DFT results

We ran r2SCAN+D3(BJ) on AcSbOSe2 in P4/nmm and found that its lattice constant a is 4.151 Å, its lattice constant c is 14.52 Å, its density is 6.940 g/cm³, its mean distance to the nearest neighbour is 2.583 Å and its mean spacing of the layers is 14.52 Å.
We ran GGA-PBEsol on As1 Au1 Te1 (010) in Pnma, orthorhombic (film thickness 9.0 Å) (remark: doubtful: the gap is so narrow that the bands may be crossed or inverted) and found that its calculated smallest direct gap is 0.117 eV.